Computed values

r2SCAN+rVV10 predicts that FeSe2 (001) [Pnnm] covered by MgBr2 (0001) [P-3m1] has a work of interfacial separation of 0.217 J/m2, a shortest distance across the interface of 3.49 angstrom and a dipole potential step across the interface of -0.182 eV.
r2SCAN+rVV10 predicts that P63/mmc Ti2AlN(0001) on Cmce KO(110), fit 2 (remark: this method failed a lab check: work of separation) has a work of interfacial separation of 1.11 J/m2.
r2SCAN+rVV10 predicts that Co2AlSi2 (0001) [P-3m1] covered by Pt (100) [Fm-3m] has a work of interfacial separation of 4.71 J/m2, a shortest distance across the interface of 2.24 angstrom and a contact potential difference Φ(film) − Φ(substrate) of 0.692 eV.
r2SCAN+rVV10 gives K3Sb (0001) [P6_3/mmc] covered by CaSnF6 (01-12) [R-3] a work of interfacial separation of 0.341 J/m2, a shortest distance across the interface of 2.61 angstrom and a dipole potential step across the interface of 1.60 eV.
r2SCAN+rVV10 predicts that CaO (100) [Fm-3m] covered by B (01-12) [R-3m] has a work of interfacial separation of 1.83 J/m2, a shortest distance across the interface of 1.51 angstrom and a dipole potential step across the interface of 3.51 eV.
r2SCAN+rVV10 gives WC (10-10) [P-6m2] covered by TiAlN2 (001) [P4/mmm] [rock salt (100)] a work of interfacial separation of 4.64 J/m2, a shortest distance across the interface of 2.26 angstrom and a contact potential difference Φ(film) − Φ(substrate) of -3.77 eV.
r2SCAN+rVV10 predicts that Ag3PS4 (010) [Pmn2_1] covered by C (0001) [P6_3/mmc] (remark: this method failed a lab check: work of separation) has a work of interfacial separation of 0.279 J/m2.
r2SCAN+rVV10 predicts that SrTiO3 (110) [Pm-3m] covered by GaN (110) [F-43m] has a work of interfacial separation of 1.52 J/m2, a shortest distance across the interface of 1.85 angstrom and a dipole potential step across the interface of 0.871 eV.
r2SCAN+rVV10 predicts that LaAsTe (100) [Pnma] covered by Zr2Se (010) [Pnnm] (remark: this method failed a lab check: work of separation) has a work of interfacial separation of 1.18 J/m2.
r2SCAN+rVV10 gives CdGeAs2 (100) [I-42d] covered by MgSe (100) [Fm-3m] a work of interfacial separation of 0.347 J/m2, a shortest distance across the interface of 2.50 angstrom and a dipole potential step across the interface of -0.150 eV.
r2SCAN+rVV10 predicts that CuAlS2 (101) [I-42d] covered by InGaN2 (100) [Pmc2_1] [wurtzite (11-20)] has a work of interfacial separation of 1.39 J/m2, a shortest distance across the interface of 1.84 angstrom and a dipole potential step across the interface of -0.906 eV.
r2SCAN+rVV10 predicts that CaPtF6 (11-20) [R-3] covered by Co2Si (001) [Pnma] (remark: this method failed a lab check: work of separation) has a work of interfacial separation of 1.86 J/m2.
r2SCAN+rVV10 predicts that AlP (110) [F-43m] covered by FeSe2 (101) [Pnnm] has a work of interfacial separation of 0.871 J/m2, a shortest distance across the interface of 2.39 angstrom and a dipole potential step across the interface of -0.237 eV.
r2SCAN+rVV10 gives Sb2S3 (100) [Pnma] covered by NbN (10-11) [P-6m2] (remark: this method failed a lab check: work of separation) a work of interfacial separation of 2.53 J/m2.
r2SCAN+rVV10 predicts that Pnma Ir3Si4(100) on Im-3m W(111) has a work of interfacial separation of 4.70 J/m2, a shortest distance across the interface of 2.43 angstrom and a contact potential difference Φ(film) − Φ(substrate) of 0.658 eV.
r2SCAN+rVV10 predicts that Ba2ZnBi2 (010) [Ibam] covered by Mo5Si3 (110) [I4/mcm] (remark: this method failed a lab check: work of separation) has a work of interfacial separation of 1.36 J/m2.